Calculated properties

r²SCAN+rVV10 predicts that a (110)-oriented surface of neodymium silver chloride NdAgCl4 (P4/nbm) (remark: perhaps lowered by a distortion) has a surface energy of 0.45 J m-2. r²SCAN gives the (001) surface of BeGaAlO4 (Imma) a surface energy of 1.35 J m-2. r²SCAN+rVV10 predicts that KScGeO4(010) (Pnma) has a surface energy of 0.54 J m-2. r²SCAN gives the (10-13) surface of TmCu3I3Cl3 (P-31m) a surface energy of 0.13 J m-2. r²SCAN predicts that Ta4GeC3(0001) (R-3m) has a surface energy of 1.37 J m-2. r²SCAN gives Si2BP(112) (I-42d) a surface energy of 1.66 J m-2. r²SCAN predicts that RbAgZrTe2S(10-1) (P21/m) (remark: may be polar) has a surface energy of 0.54 J m-2. r²SCAN predicts that the (20-21) surface of Ru2B (P-6m2) has a surface energy of 2.90 J m-2. r²SCAN predicts that the (10-10) surface of Na3Ge3TaSi2O14 (P321) has a surface energy of 1.29 J m-2. r²SCAN predicts that anti-NiAs-type RhB(10-11) has a surface energy of 2.03 J m-2. r²SCAN gives the (01-18) surface of PtGaSi (R-3m) a surface energy of 1.08 J m-2. r²SCAN predicts that a (01-12)-oriented surface of beryllium aluminum carbide BeAl2C2 (R3m) (remark: may be polar) has a surface energy of 1.83 J m-2. r²SCAN gives a (100)-oriented surface of lanthanum nickel nitride LaNiN3 (C2/m) (spin polarisation off) a surface energy of 0.33 J m-2. r²SCAN+rVV10 predicts that a (10-1)-oriented surface of ruthenium osmium phosphide RuOsP4 (P2/m) has a surface energy of 2.37 J m-2. r²SCAN gives a (120)-oriented surface of copper magnesium aluminum sulfide CuMg2AlS4 (Pmn21) a surface energy of 0.58 J m-2. r²SCAN gives a (001)-oriented surface of potassium bismuth oxide K3BiO (P1) (remark: may be polar) a surface energy of 0.25 J m-2.